First-principles data

According to PBE+D3(BJ), a sheet of ZrTiSe4 (P2/m) (3 layers) has an E_vac − EF of 5.37 eV.

According to PBEsol, a (010)-oriented surface of hafnium titanate (HfTiO4) (P2_1/m, monoclinic) (7.7 Å thick) has an average nearest-neighbor distance of 1.853 Å, a film thickness measured between the outermost atomic centers of 6.204 Å and a shortest interatomic distance d_min of 1.793 Å.